First-principles data

We ran r2SCAN+rVV10 on RbHoMgBr6 [P-31c] and found that its in-plane (ab) hole effective mass is 3.5 m₀ and its c-axis hole effective mass is 9.5 m₀.
We ran DFT (r2SCAN) on YNb(PO4)2(SO4) [Cc] and found that its mh at 2° to [001] is 2.0 m₀, its hole mass 2° off the bc-plane normal is 20 m₀ and its effective hole mass parallel to b is 21 m₀.
We ran DFT (r2SCAN) on AgRhGeS4 [Imma] and found that its effective hole mass parallel to b is 0.39 m₀, its c-axis hole effective mass is 1.4 m₀ and its effective hole mass parallel to a is 2.9 m₀.
We ran DFT (r2SCAN) on wurtzite-derived Mg2PN3 and found that its c-axis hole effective mass is 0.84 m₀, its effective hole mass parallel to a is 1.5 m₀ and its effective hole mass parallel to b is 1.9 m₀.